Calculated properties

compound & symmetry & functional & result \\
\hline
Pd₇AgO₁₂ & P2/m & r²SCAN+U & volume per atom 11.4 Å3/atom \\
CdZnTe2 & I-42d & HSE06+D3 & calculated minimum vertical gap between the valence and conduction bands 2.00 eV; bandgap calculated with spin–orbit coupling (SOC) 1.70 eV; theoretical density 5.93 g/cm3; energy relative to the most stable decomposition products 4 meV atom⁻¹ \\